Simulation summary

gas-phase abstraction Ni(N,N,N',N'-tetramethylethylenediamine)Cl2 + NH2 → Ni(CH3N(CH2)CH2CH2N(CH3)CH3)Cl2 + NH3, tmeda: tetramethylethylenediamine by transition-state theory with Eckart tunneling on ωB97M-V//ωB97X-D3(BJ) (ωB97X-V for some structures) (remark: not checked against measurements; spin-contaminated) -> log10 rate constant (cm3 molecule-1 s-1, 100 °C, high-P limit) -21.6, log10 rate constant (cm3 molecule-1 s-1, 200 °C, high-P limit) -20.2, log10 rate constant (cm3 molecule-1 s-1, 300 °C, high-P limit) -19.2, log10 rate constant (cm3 molecule-1 s-1, 400 °C, high-P limit) -18.5
BeTe [F-43m], [110] tensile deformation with full transverse and shear relaxation by HSE06 on r2SCAN geometries (remark: on a coarse k-mesh that may miss the band edges) -> band gap at the r2SCAN maximum stress 1.57 eV
a-In–Ga–Zn–O with cation ratio In:Ga:Zn = 1:4:1, In atom (bonded to 6 O; 3.61 Å from the defect) at interstitial H (charge -1; as H on metal; nearest metals Ga at 1.7 Å, Zn at 1.9 Å, Zn at 2.6 Å, Ga at 3.1 Å and Ga at 3.3 Å) by LAK on r2SCAN geometries (remark: such values missed their lab check, which had only other elements; a learned potential made the glass; usually not the lowest form at this charge) -> C_Q(¹¹⁵In) -222 MHz
pristine (111) facet of Rh, ordered monolayer of the carboxylic acid C7HF5O2 (R-COOH → RCOO* + ½ H2, R = pentafluorophenyl) by BEEF-vdW on rev-vdW-DF2 geometries (remark: not checked against measurements; a small difference, which magnifies errors) -> ΔE_rxn per additional molecule for a coverage change from 2.68 to 3.22 nm⁻² (exothermic if negative) -1.3 eV, ΔE_rxn per additional molecule for a coverage change from 3.22 to 4.02 nm⁻² (exothermic if negative) -1.9 eV
Sb atom occupying an Ta site in amorphous Ta4N, mean of the per-site values by RPBE on r2SCAN geometries (remark: not checked against measurements; a learned potential made the glass; some hops differ from the host atom's; only 2 sites gave a value; sites were chosen for an easy hop of the host's atom) -> binding energy to a neighboring Ta vacancy (positive = attractive) 0.29 eV
Pt atom inserted into amorphous InGaZnO4, total cell charge +4, mean over cells of the lowest-energy site by r2SCAN (remark: this method missed its lab check; a learned potential made the glass) -> d_NN of Pt 1.99 Å
NiCl2(10-14) facet, ligand transfer Cl* + Hdmae → dmae* + HCl (dmae = 2-dimethylaminoethoxide), which hands dmae to a top Ni atom (originally bonded to 5 Cl), A = 1.44 nm² per surface cell by ωB97M-V//r2SCAN+rVV10 (remark: not checked against measurements; the product has a lower form) -> energy of reaction between the separated reactants and the separated products -0.46 eV, product desorption energy 0.33 eV
monoclinic ZrO2 [P21/c], Si-La pair (Si_Zr–La_Zr), charge 0, spin 1/2, about C1 symmetry, nucleus: Si with 4 O at 1.63 to 1.69 Å, part of the defect, 3.07 Å from the atom with the most spin by PBEsol on HSE06 geometries (remark: a lower, rearranged state exists; the isotropic part lacks core polarization) -> Fermi-contact hyperfine coupling a for silicon-29 9.34 MHz, b(²⁹Si) (A∥ = a + 2b) -0.46 MHz
amorphous SiO2 with 4.1 × 10¹⁴ OH groups/cm², reaction O-H* + O-Y(MeCp)2* → (O)2Y(MeCp)* + MeCpH (later ligand exchange; following O-H* + Y(MeCp)3 → O-Y(MeCp)2* + MeCpH; the grafted Y is bonded to one O and one OH of the surface), lateral cell size 1.45 nm² by RPBE//r2SCAN+rVV10 (remark: r2SCAN+rVV10 missed its lab check on barriers; one patch of a glass that a learned potential made) -> ΔE‡, largest minimum-to-saddle rise 0.83 eV, reverse barrier from the adsorbed products 0.62 eV
TiB2 [P6/mmm], Cl in an interstitial position, at 1 bar Cl2, assuming no compound formation by r2SCAN+rVV10 on rescaled r2SCAN geometries (remark: not checked against measurements) -> common logarithm of the equilibrium Cl-to-host atom ratio in solid solution at 100 °C -166.4, common logarithm of the equilibrium Cl-to-host atom ratio in solid solution at 400 °C -94.6, common logarithm of the equilibrium Cl-to-host atom ratio in solid solution at 800 °C -61.3
a-InGaZnO4 surface at a coverage of 6.9 OH/nm², band of the Al-O stretch of O bonded to Al, Ga and In (mixed with the In-O stretch of O bonded to Al, Ga and In; the lower in wavenumber of 2 such; one mode per cell) at the reacting site after the step O-H* + O-AlMe2* → (O)2AlMe* + CH4 (earlier: AlMe3 monomer binds at O-H and loses Me as CH4), A_cell = 1.2 nm² by rev-vdW-DF2 (remark: such values missed their lab check in r2SCAN+rVV10; one small patch, and a learned potential made the glass; the product may have lower forms) -> wave number (harmonic) 553 cm^-1
MoSi2 [I4/mmm], cleavage fracture on a (001) plane decorated with P_Si substitutional defects, C11b-type structure, P coverage 2.44 nm⁻² (1 per 4 in-plane primitive cells), neutral supercell, cut across a 1.33 Å interplanar gap, both faces Si-terminated by RPBE on rescaled r2SCAN geometries (remark: not checked against measurements) -> relaxed ΔW_sep per P atom (bulk-to-surface E_seg, negative if embrittling) -0.99 eV, relaxed (W_sep − W_sep,pure)/W_sep,pure -8.7 %, energy per unit cross-sectional area to cleave into two relaxed surfaces 3.97 J/m²
β-Si3N4(0001) with NH2 and NH coverages of 6.0 and 6.0 nm⁻², band of the antisymmetric Si-Cl stretch of Cl bonded to Si (mixed with the symmetric Si-N stretch of NH bonded to two Si; 2 modes per cell) at the reacting site after the step N-H* + SiCl4 → N-SiCl3* + HCl, A_cell = 1.5 nm² by PBEsol (remark: such values missed their lab check in r2SCAN+rVV10; the product may have lower forms; less sure, as it couples to atoms that were held) -> harmonic vibrational frequency (intensity-weighted average) 557 cm^-1
a-InGaO (In:Ga = 1:5), O atom (bonded to 1 In and 2 Ga; 3.19 Å from the defect) at an O vacancy (charge 0; the missing O was bonded to 3 Ga; nearest metals Ga at 1.5 Å, Ga at 1.7 Å, Ga at 1.9 Å, Ga at 3.6 Å and Ga at 3.6 Å) by r2SCAN (remark: such values missed their lab check; a learned potential made the glass) -> ¹⁷O QCC (C_Q) 5.27 MHz, asymmetry parameter η of the electric field gradient tensor 0.63
RuSi [Pm-3m], vacancy-B pair (V_Ru–B_i) by r2SCAN + defect scattering theory (remark: not checked against measurements) -> Δρ_0/c in the dilute limit 11.3 μΩ cm per at.%
a-GaZnO (Ga:Zn = 2:1), O atom (neighbours Ga at 1.83 Å (which has 4 O), Ga at 1.88 Å (5 O), Ga at 1.91 Å (4 O); 3.2 Å from the defect) at an O vacancy (charge 0; the missing O was bonded to 2 Ga and 1 Zn; nearest metals Ga at 1.5 Å, Ga at 1.6 Å, Zn at 3.3 Å, Ga at 3.3 Å and Ga at 3.5 Å) by r2SCAN (remark: such values missed their lab check; a learned potential made the glass) -> ¹⁷O QCC (C_Q) 4.54 MHz, asymmetry parameter η of the electric field gradient tensor 0.38
In:CdSe in the wurtzite (P6₃mc) structure at [In] = 4.9×10²⁰ cm⁻³, i.e. 2.78% of the Cd sites, periodic doping, neutral charge state, lattice vectors held at pristine r2SCAN+rVV10 values, SOC off by LAK on r2SCAN geometries (remark: the same calculation in HSE06 missed its lab check) -> optical band gap widening of the undoped host with the same number of electrons in the rigid-band model 1.159 eV, optical effective mass of the undoped host in the rigid-band approximation at the same electron concentration 0.337 m_e, bare plasma energy for the same number of electrons in the rigid bands of the undoped host 1.41 eV
interstitial H at the coincidence interface of Al-terminated θ-CuAl2(001) with Ti(0001), one impurity atom per 1.08 nm², near-coincidence match of 3:15 surface cells, in-plane rotation 15°, misfit accommodated by straining the titanium 0.1% and -3.6% by r2SCAN (remark: this method missed its lab check; an idealized interface, with no sites tried inside the Ti; the partner has distorted; the host has moments that may be an artifact; the interface was relaxed in a higher electronic state; the conductor would break within itself first; the fracture surfaces are metastable) -> solute-induced change in the work of separation per solute atom in the Rice-Wang model, solute on the CuAl2 side after fracture (negative = embrittling) 0.48 eV
initially clean Nb(110) after adsorption of 4.3 N atoms per nm², A = 0.92 nm² per surface cell by rev-vdW-DF2//r2SCAN+rVV10 (remark: r2SCAN+rVV10 missed its lab check on level shifts) -> φ 4.45 eV, work-function difference, modified minus unmodified surface -0.27 eV
aqueous-phase rupture of the Si–N linkage in Si(CH2SiH3)(OH)2-NHSiH3, a cluster mimicking SiCN, by HF2⁻ in the presence of NH4⁺, 1 M pre-complexed etchant, +3 explicit H2O, associative route by ωB97M-V/SMD//B3LYP-D4 (remark: this method missed its lab check) -> electronic complexation energy (reactant complex minus separated reactants) -46.1 kJ mol⁻¹, relative electronic energy of TS1 (Si–F bond forming, separated reactants = 0) -22.3 kJ mol⁻¹, electronic energy of the intermediate adduct with respect to the isolated reactants -73.2 kJ mol⁻¹, relative electronic energy of TS2 (Si-N scission, separated reactants as zero) -71.5 kJ mol⁻¹, ΔE_elec of the product complex vs. separated reactants -88.1 kJ mol⁻¹
gaseous MoOBr, name: bromooxomolybdenum by binary-encounter-Bethe (BEB) theory on G0W0 levels//ωB97X-D3(BJ) (remark: not checked against measurements) -> Maxwellian EII rate coefficient at kT_e = 2 eV 4.3e-16 m³/s, Maxwellian EII rate coefficient at kT_e = 3 eV 3.2e-15 m³/s, Maxwellian EII rate coefficient at kT_e = 5 eV 1.8e-14 m³/s, Maxwellian EII rate coefficient at kT_e = 10 eV 8.6e-14 m³/s
O_i point defect near the interface of a-ZrO2 on a-Al2O3, 0.2 Å into the amorphous Al2O3 layer from interface #2, charge-0 geometry bonded to 1 Al + 1 O + 2 Zr, charge--2 geometry bonded to 2 Al + 1 Zr by HSE06 (remark: one site in one model; the defect moves or rebonds away from this site; not converged with the cell's size; its depth differs with its charge; this method missed its lab check) -> defect level (0/-2) above E_V of a-ZrO2 2.01 eV, (0/-2) charge transition level below the CBM of amorphous ZrO2 3.05 eV, defect level (0/-2) above E_V of a-Al2O3 1.62 eV, (0/-2) charge transition level below the CBM of amorphous Al2O3 3.82 eV
galena (PbS) [Fm-3m], interstitial Cl, with the pure elements as reservoirs by r2SCAN+rVV10 with HSE06 band edges (remark: a lower state may be missing; the guest may have taken a host atom's site; not checked against measurements) -> defect formation energy at mid-gap 0.64 eV, favoured charge state with the Fermi energy at the middle of the band gap 1 e
gas-phase reaction WO(OH)F3 + H2O → WO(OH)2F2 + HF by PW6B95-D3(BJ)//ωB97X-D3(BJ) (remark: the same calculation in ωB97M-V missed its lab check on transition metals' reaction enthalpies) -> enthalpy of reaction at 298 K 24.6 kJ mol⁻¹
pristine iridium (111) substrate, C atom (bonded to H and 2 C) of intact adsorbed Ir(acac)3, adsorbed at a surface density of 0.63 × 10¹⁴ per cm² by r2SCAN on r2SCAN+rVV10 geometries -> ground-state Bader charge of C 0.10 e
reaction Al(CH3)2Cl* → Al(CH3)Cl* + CH3* on Al-terminated RuAl(100) precovered with 2.5 Me-amd per nm², 1.61 nm² cell, Me-amd: N,N'-dimethylacetamidinate by rev-vdW-DF2 (remark: this method missed its lab check on clean surfaces' barriers; the layer rearranges into a higher form than its reference, and a lower one may exist; any barrier to entering the layer is left out) -> energy of the activated complex relative to the reactant in the gas phase -0.54 eV
reaction Hf(N(CH3)2)2(Cp)* → Hf(N(CH3)2)2* + (Cp)* on Si-terminated HfSi(210) (axes b < c < a) by RPBE//rev-vdW-DF2 (remark: this method puts whole depositions too far uphill) -> energy of reaction with all species adsorbed separately 0.62 eV
amorphous HfO2 with 6.7 OH per nm², reaction O-H* + Ta(NtBu)(NEt2)3 → O-Ta(NtBu)(NEt2)2* + HNEt2 (first ligand exchange), 1.19 nm² cell by r2SCAN+rVV10 (remark: one patch of a glass that a learned potential made; other bonds change too) -> zero-point energy correction to the reaction energy from the separated reactants to the separated products 0.04 eV
Hf2Si2O5N2 (amorphous), reaction Si-O + HBr → Si-Br + H-O of one molecule with one Si-O bond, single typical site: bond length 1.67 Å, Si under attack with 2 O and 2 N neighbors, departing O with 2 Si neighbors and a bond angle of 129° by transition-state theory on r2SCAN+rVV10 (remark: not checked against measurements; a learned potential made the glass; other bonds change too; the highest of 2 saddles; includes the molecule's move from another atom, where it may react more easily; no tunnelling or back reaction) -> log₁₀(k_0/s⁻¹) at 25 °C, with the zero-point term absorbed into the prefactor k_0 13.2, log₁₀(k_0/s⁻¹) at 400 °C, with the zero-point term absorbed into the prefactor k_0 12.7, log₁₀(k_0/s⁻¹) at 900 °C, with the zero-point term absorbed into the prefactor k_0 12.6
hafnon (HfSiO4), Y-F pair (Y_Hf–F_O), charge -1, spin 1/2, about Cs symmetry, nucleus: O with 1 Si at 1.63 Å and 2 Hf at 2.10 to 2.16 Å, 1.63 Å from the atom with the most spin by HSE06 (remark: this charge is never the stable one) -> isotropic hyperfine interaction with the oxygen-17 nucleus -96.5 MHz, anisotropic ¹⁷O hyperfine coupling constant b (A∥ = a + 2b) -10.1 MHz, quadrupolar coupling constant χ of oxygen-17 -2.53 MHz, η_Q 0.62, local spin population from Voronoi analysis 0.073 electrons, N_s↑ − N_s↓ in the atom's PAW sphere 0.010 electrons
amorphous In-Ga-Zn oxide (In:Ga:Zn = 1:3:6), O atom (bonded to 1 Ga and 3 Zn at 1.86 to 2.11 Å), defect-free, quenched sample 8 by r2SCAN with semicore states (remark: such values missed their lab check; a learned potential made the glass) -> ¹⁷O QCC (C_Q) -2.25 MHz
abstraction reaction NH2 + Cu(acac)2 → NH3 + Cu(CH3C(O)CHC(CH2)O)(acac) (gas phase), acac: acetylacetonate by ωB97M-V//ωB97X-D3(BJ) (remark: this method missed its lab check on activation energies) -> TS enthalpy relative to isolated reactants (triplet surface, T = 298 K) 27.6 kJ mol⁻¹